Simulation summary

tetragonal ClLuTe [P4/nmm] by GGA-PBEsol → frequency of the lowest Γ-point optical mode (negative values denote imaginary frequencies) 62.69 cm^-1
α-C₂SiTi₃ by LDA → electronic density of states near the Fermi level (within about 0.4 eV) 0.299 states/eV per atom
Ba3Sc2O6 [I4/mmm] by r²SCAN (remark: without LO-TO splitting) → highest optical phonon frequency at Γ 637 cm^-1
tetragonal Ag₆S₂Se [I4/mmm] by PET-OMat-S (machine-learned potential) (remark: without LO-TO splitting) → highest optical phonon frequency at Γ 203 cm^-1